At the DD-RSH-CAM level, a Mg interstitial defect in α-Si3N4 (remark: the guest may have taken a host atom's site; this charge state isn't settled) shows a nearest-neighbor Mg-N distance (charge state -2) of 1.94 Å, a nearest-neighbor Mg-N distance (charge state -3) of 1.94 Å and a nearest-neighbor Mg-N distance (charge state -4) of 1.97 Å.
At the r2SCAN+rVV10 level, the reaction O-H* + P(NMe2)3 → O-P(NMe2)2* + HNMe2 (first ligand exchange) on hydroxylated α-Al2O3(0001), with 15.3 bridging OH per nm² (1.37 nm² cell) (remark: charges from the smooth valence density) shows a Bader charge on the reacting O atom in the transition state of -1.50 e, a Bader charge on the reacting H atom in the transition state of 0.52 e, a Bader charge on the reacting P atom in the transition state of 1.86 e and a Bader charge on the reacting N atom in the transition state of -1.17 e.
According to r2SCAN+rVV10, the band of the antisymmetric deformation of CH3 bonded to C (mixed with the scissor of CH2 bonded to C and N; 13 modes per cell) at the reacting site after the step O-H* + Hf(NEt2)4 → O-Hf(NEt2)3* + HNEt2 on α-cristobalite SiO2(101) with 4.9 single silanols per nm² (1.6 nm² cell) (remark: not checked against measurements; the product may have lower forms) has an I_IR per cell (E ⊥ surface) of 12 km/mol.
At the TASK on r2SCAN geometries level, ZnO (P63mc) at a doping level of 1.2×10²¹ cm⁻³ (2.78% substitution of Zn by P) (supercell with periodic neutral dopants, lattice constants from r2SCAN for the undoped host, m site, no spin-orbit) (remark: not checked against measurements; another form is close in energy, and other methods may prefer it) shows a change in energy with doping of the lowest level arising from valence band edge splitting of -0.032 eV, a weight of the lowest split VBM level in the spectral function of 35 %, a doping-induced shift of the second-lowest VBM-derived level of 0.069 eV and a spectral weight of the second-lowest sublevel of the split valence band edge of 32 %.
According to r2SCAN, polar orthorhombic Hf0.5Zr0.5O2 (space group 29) with cation-site Er at 6.25% and compensating O vacancies on 1.56% of the O sublattice (ε = 0% (biaxial), (111) film, Hf15Zr15Er2O63 SQS supercell, uniform P reversal, oxygen moving across the cation planes via a Pbcm structure) (remark: the same calculation in r2SCAN+rVV10 missed its lab check; real films switch at far lower fields) has an ideal coercive field from the steepest point of the switching energy profile, forward of 18.3 MV/cm and an intrinsic coercive field from max. dE/dP along the path, backward switching of 17.3 MV/cm.
At the LAK with a full core hole on r2SCAN geometries level, an O atom (neighbours In at 2.14 Å (which has 6 O), In at 2.18 Å (6 O), In at 2.24 Å (5 O), In at 2.40 Å (5 O)) in non-crystalline In–Ga–Zn oxide with [In]:[Ga]:[Zn] = 4:1:1 (defect-free cell from quench 7, reconstructed into a lower-energy geometry, 1 eV spectral smearing, energy scale anchored to the experimental peak of ZnO) (remark: not checked against measurements; a learned potential made the glass) shows an O K-edge absorption cross section at the 1st of 2 peaks of 1.26 Mb and an O K-edge XAS peak cross-section (peak 2 of 2) of 0.87 Mb.
At the LAK on r2SCAN geometries level, an O atom (bonded to 1 In and 2 Ga at 1.82 to 2.13 Å) in amorphous InGaZnO4 (cooled at 3 K/ps) (defect-free, quenched sample 6) (remark: such values missed their lab check; a learned potential made the glass) shows a nuclear quadrupole coupling constant C_Q of ¹⁷O of 5.51 MHz.
According to HSE06, substitutional Nb on the Mg site in MgO (#225) (charge 0, spin 3/2, about Oh symmetry, nucleus: Nb with 6 O at 2.21 Å, part of the defect and with the most spin) (remark: transition-metal guests' couplings missed their lab check; the orbital term is left out, and may be large) has a dipolar ⁹³Nb hyperfine coupling T (A∥ = A_iso + 2T) of 0.00 MHz.